Calculated properties

## IrO2 (P4_2/mnm, #136), vacancy-assisted chromium migration, on Ir's site, paired with a vacancy of Ir
r2SCAN results
Bader charge of Cr (in the lowest state): 1.96 e
magnetic moment of Cr (in the lowest state): 2.46 μB
relaxation volume (in the lowest state): -6.4 Å³
shortest Cr-O distance (in the lowest state): 1.94 Å

## 4-atom Al cluster on the bare, p(2×2)-reconstructed Ge(100) surface with buckled dimers, lowest form found, unreacted with the surface
rev-vdW-DF2 results
remark: the same calculation in r2SCAN+rVV10 missed its lab check; the intact adatom is only metastable
binding energy per atom against isolated adatoms (positive if bound): 0.48 eV

## Ta at the Σ27 (115)[1-10] symmetric tilt grain boundary in fcc Cu, substituting for Cu 0.3 Å from the boundary plane, one solute atom per 1.00 nm²
r2SCAN results
remark: this method missed its lab check
segregation energy from a substitutional site in bulk Cu (negative if bound): -0.02 eV

## cluster of 6 cobalt atoms on the (101) face of α-cristobalite SiO2 bearing 4.9 NH2 groups per square nanometer, unreacted with the surface
HSE06+D3(BJ)//r²SCAN+rVV10 results
remark: the same calculation in r2SCAN+rVV10 missed its lab check; may include a change of the surface itself; the program warned about an electronic state; the surface is metastable, as it has a lower form; the flat form isn't level
energy of the heaped or upright form less the flat-lying form: -1.15 eV

## GaAs (F-43m, #216), substitutional Fe on the Ga site at the As-core undissociated 60° dislocation, Burgers vector 1/2⟨110⟩, line along ⟨110⟩, glide plane (111), core structure: glide set, with a 5/7 ring and a single period, one defect per 16.0 Å of line
HSE06 on r²SCAN geometries results
remark: not checked against measurements
most stable charge state (at the core, Fermi level at mid-gap): -1 e
most stable charge state (in the bulk, Fermi level at mid-gap): -1 e
transition level above the bulk valence band (0/-1, in the bulk): 0.36 eV

## the gas-phase protolysis WCl5 + H2O2 → W(OOH)Cl4 + HCl
ωB97M-V//ωB97X-D3(BJ) results
remark: this method missed its lab check on transition metals' reaction enthalpies; strong spin-orbit coupling is left out
reaction enthalpy at 298 K: -28.4 kJ/mol
Gibbs energy of reaction at 100 °C and 1 bar: -23.3 kJ/mol
Gibbs energy of reaction at 200 °C and 1 bar: -22.3 kJ/mol
Gibbs energy of reaction at 300 °C and 1 bar: -21.5 kJ/mol
Gibbs energy of reaction at 400 °C and 1 bar: -20.9 kJ/mol

## Zr-O bond breaking by acid hydrolysis (H3O⁺, aqueous) in the Zr(OH)3-OZr(OH)3 cluster model of ZrO2, 6 further explicit waters, etchant at 1 mol/L, hydrolysis
r²SCAN-D4/SMD//B3LYP-D4 results
remark: this method missed its lab check; the change with temperature is unreliable; the metal has fewer neighbors than in many solids, so may react far more easily than its film; the metal may hold too few waters; ωB97M-V's barriers on metals are below measured ones; forms with a further bridge, which can be much lower, were left out
log10 of the Eyring rate per bond in s⁻¹ (80 °C, 1 mol/L of etchant): 4.0
log10 of the Eyring rate per bond in s⁻¹ (160 °C, 1 mol/L of etchant): 5.6

## elementary step CH3CH2OH* → CH3CH2O* + H* on the Ru(0001) surface precovered by 1.9 chd nm⁻², 1.59 nm² cell, chd: 1,3-cyclohexadiene
rev-vdW-DF2 results
remark: this method missed its lab check on clean surfaces' barriers
activation barrier from the adsorbed reactant: 0.55 eV
reverse activation barrier from the separately adsorbed products: 1.24 eV

## monoclinic HfO2 (P21/c), Ca on Hf's site next to Sn on Hf's site, charge -1, spin 1/2, about C1 symmetry, nucleus: Sn with 6 O at 2.00 to 2.13 Å, part of the defect, 2.0 Å from the atom with the most spin
HSE06 results
remark: this charge is never the stable one; the isotropic part lacks core polarization
principal ¹¹⁹Sn hyperfine value (smallest in size): 129 MHz
principal ¹¹⁹Sn hyperfine value (middle in size): 132 MHz
principal ¹¹⁹Sn hyperfine value (largest in size): 149 MHz

## C-type Y2O3, oxygen interstitial, net spin 0 μB at charge +2 and 1 μB at charge +1
HISS results
remark: other motions may carry the capture; the carrier changes its orbital on the way; one vibration describes it poorly; from an extrapolated curve; such barriers missed their lab check, and real ones can be far lower
Marcus capture barrier (electron capture at charge +2): 0.18 eV

## TiSi2 (Fddd), interstitial Ar, most stable site, Ar takes a site of Si and pushes that atom out, Ar next to 5 Ti and 10 Si, host Si displaced off the lattice sites
r2SCAN results
shortest Ar-Ti distance: 2.67 Å
shortest Ar-Si distance: 2.85 Å
distance of Ar from the nearest ideal Si site (a vacated one): 0.26 Å

## bare β-Ga2O3 (010) surface, surface Ga atom (bonded to 3 O, and to N of the adsorbate; 0.1 Å below the adsorbate-free surface's top heavy atom) beside intact adsorbed pyridine, coverage 0.73 per nm²
r²SCAN on r²SCAN+rVV10 geometries results
remark: the surface is metastable, as it has a lower form
Bader charge of Ga (ground state): 1.85 e
Bader charge of Ga (with the core hole, counting its charge): 2.24 e

## amorphous In-Ga-Zn oxide (In:Ga:Zn = 3:1:2), In atom (bonded to 5 O; to 6 O without the defect; 3.93 Å from the defect) at an O vacancy holding two H (charge +2; as one H on metal and a hydroxyl; the missing O was bonded to 1 In and 2 Zn; nearest metals Zn at 1.9 Å, Zn at 2.0 Å, In at 2.1 Å, In at 3.3 Å and Ga at 3.4 Å)
r2SCAN results
remark: such values missed their lab check, which had only other elements; a learned potential made the glass
quadrupole coupling C_Q of ¹¹⁵In: 269 MHz
field-gradient asymmetry η: 0.29

## single Cu adatom on monolayer h-BN under 3% of biaxial tension
transition-state theory on PBEsol with r²SCAN+rVV10's prefactor results
remark: the same calculation in r2SCAN+rVV10 missed its lab check on barriers; only a scale, as the barrier is under 3 kT
rate per path of hopping in the easiest direction (250 °C): 9.3e+10 s⁻¹
rate per path of hopping in the easiest direction (400 °C): 1.7e+11 s⁻¹

## amorphous InZnO_x (In/Zn = 2/1), O atom (neighbours Zn at 1.90 Å (which has 5 O), In at 2.09 Å (5 O), In at 2.13 Å (6 O), In at 2.25 Å (6 O)), defect-free, quenched sample 6
HSE06 ΔSCF on r²SCAN geometries results
remark: not checked against measurements; a learned potential made the glass
core-level O 1s binding-energy shift (relative to its element's mean in the defect-free film): -0.17 eV

## amorphous Si44O66 (SiOₓ, x = 1.5), reaction Si-Si + H2 → Si-H + H-Si of one molecule with one Si-Si bond, mean over 2 typical bonds
r²SCAN on r²SCAN+rVV10 geometries results
remark: barely checked against measurements; the glass is a bond-switching model; probably about 0.2 eV too low, to judge by coupled cluster on molecules
transition-state energy (relative to the free gas and the empty glass): 2.32 eV
activation barrier (from the molecule's lowest state beside the bond): 2.13 eV

## an intermediate of the gas-phase ligand exchange ScCp2Cl + Al(CH3)3 → Sc(CH3)Cp2 + Al(CH3)2Cl, singlet, with both the old and the new bonds
PW6B95-D3(BJ)//ωB97X-D3(BJ) results
remark: not checked against measurements
enthalpy at 298 K relative to the separated reactants: -121.1 kJ/mol

## Ag(111) (clean surface), ordered monolayer of the alcohol C10H5F17O (R-OH → RO* + ½ H2, R = 1H,1H,2H,2H-perfluorodecyl), 3.47 molecules per nm², 1 per cell
rev-vdW-DF2 results
remark: this kind of calculation missed its lab check; such changes were mostly too negative
change in work function on coating: 1.25 eV

## Ge–Ge oxidation by H2SO5(aq) in the GeH(GeH3)(OH)-GeH3 cluster model of Ge, 3 further explicit waters, etchant at 1 mol/L, its parts already together, an alternative to the lowest path found, one-step oxidation
PBE0-D3(BJ)/SMD//B3LYP-D4 results
remark: this method missed its lab check; ωB97M-V's barriers for Ge and SiGe are far above those from measured etch rates
Gibbs energy barrier at 25 °C (largest rise from the reactants or any minimum reached first): 89.9 kJ/mol

## InGaZnO4 in a low-density amorphous state at 4.75 g/cm³, O atom (bonded to 1 Ga and 2 Zn; 2.50 Å from the defect) at an O vacancy (charge +2; the missing O was bonded to 1 In and 3 Zn; nearest metals Zn at 2.0 Å, Zn at 2.5 Å, In at 2.5 Å, Zn at 2.9 Å and Zn at 3.2 Å)
HSE06 on r²SCAN geometries results
remark: such values missed their lab check; a learned potential made the glass
quadrupole coupling C_Q of ¹⁷O: 4.68 MHz

## AlCl3 adsorbed on Al/Sc-terminated Al3Sc(111) precovered with 3.0 (Cp) per nm², 2.03 nm² cell
rev-vdW-DF2 results
remark: the surface itself rearranges; may include a further rebuilding of the surface
shortest bond from adsorbate Al to surface Al: 2.79 Å
shortest bond from adsorbate Al to surface Sc: 3.02 Å
shortest bond from adsorbate Cl to surface Sc: 2.63 Å
longest Al-Cl bond length within the adsorbate: 2.28 Å

## partially F-terminated AlN(0001) (three F to every four top Al atoms), surface F atom (bonded to Al; accepting an H bond from O; 0.1 Å below the adsorbate-free surface's top heavy atom) beside intact adsorbed acetylacetone (enol), coverage 1.00 per nm²
r²SCAN+rVV10 results
remark: the slab has an unscreened polarization field; a bond of the surface opens
bond length F-Al: 1.71 Å
hydrogen-bond length from H to its acceptor (accepted from O): 1.46 Å

## Al2O3 (amorphous, initially bare) after 2-for-1 substitution of F for O at 5.4 O sites per square nanometer, 1.11 nm² cell
RPBE//r²SCAN+rVV10 results
remark: a rebuilt layer, which a real surface needn't reach; one patch of a glass that a learned potential made; the slab may be too thin
shift of the vacuum level from the unmodified surface (against the potential deep in the slab): 1.67 eV

## reaction H2* + Cl* → HCl* + H* on Ni-terminated δ-Ni2Si(100) (axes b < a < c) precovered with 5.7 Cl per nm², 1.05 nm² cell
harmonic transition-state theory on optB88-vdW//rev-vdW-DF2 results
remark: the same calculation in rev-vdW-DF2 missed its lab check on clean surfaces' barriers; an adsorbed state may be short-lived
log10 of the backward rate constant in s⁻¹ (300 °C, per site at unit coverages): 7.9

## gaseous FeH(CO)4, name: tetracarbonylhydridoiron
binary-encounter-Bethe (BEB) theory on G0W0 levels//ωB97X-D3(BJ) results
remark: not checked against measurements
total electron-impact ionization cross section at 70 eV: 15.5 Å²
total electron-impact ionization cross section at 100 eV: 16.1 Å²
total electron-impact ionization cross section at 200 eV: 14.1 Å²
total electron-impact ionization cross section at 500 eV: 9.10 Å²
total electron-impact ionization cross section at 1000 eV: 5.74 Å²

## zinc-blende GaP, cadmium-cadmium pair (Cd_Ga–Cd_Ga), charge -1, spin 1/2, about C2v symmetry, nucleus: P with 2 Ga at 2.30 Å and 2 Cd at 2.52 Å, with the most spin
DD-PBE0 on HSE06 geometries results
net spin on the atom (in its Voronoi cell): 0.287 electrons

## SiH2I2 + Si2Cl6 → SiHI2SiCl3 + SiHCl3 (silylation, gas phase)
ωB97M-V//ωB97X-D3(BJ) results
remark: not checked against measurements
reaction enthalpy at 298 K: -9.7 kJ/mol
Gibbs energy of reaction at 100 °C and 1 bar: -12.3 kJ/mol
Gibbs energy of reaction at 200 °C and 1 bar: -12.9 kJ/mol
Gibbs energy of reaction at 300 °C and 1 bar: -13.4 kJ/mol
Gibbs energy of reaction at 400 °C and 1 bar: -14.0 kJ/mol

## gaseous SnCl2(PMe3), name: dichloro(trimethylphosphine)tin
binary-encounter-Bethe (BEB) theory on G0W0 levels//ωB97X-D3(BJ) results
remark: not checked against measurements
electron energy at the peak of the ionization cross section: 64 eV

## reaction Al(C2H5)2(Cp)* → Al(C2H5)2* + (Cp)* on Al-terminated NiAl(100)
harmonic transition-state theory on RPBE//rev-vdW-DF2 results
remark: an adsorbate's ring lies on the surface, and has nearly left its metal; no saddle was found on the path
log10 of the forward rate constant in s⁻¹ (200 °C): 13.0
log10 of the forward rate constant in s⁻¹ (300 °C): 13.1
log10 of the forward rate constant in s⁻¹ (400 °C): 13.1

## Mn diffusion along the Σ5 (210)[001] symmetric tilt grain boundary in fcc Ir
r2SCAN results
remark: this method missed its lab check
segregation energy from its most stable site in bulk Ir (negative if bound): -0.11 eV

## the gas-phase ligand exchange InF3 + BCl3 → InClF2 + BCl2F
CCSD(T)//ωB97X-D3(BJ) results
remark: not checked against measurements
reaction enthalpy at 298 K: -121.7 kJ/mol

## Co (Fm-3m, #225), N_i–N_i defect pair, 108-site supercell, 4.31 Å apart, sharing no host neighbours, each N beside 6 Co
RPBE on rescaled r²SCAN geometries results
remark: not checked against measurements
binding energy (positive if they attract): -0.044 eV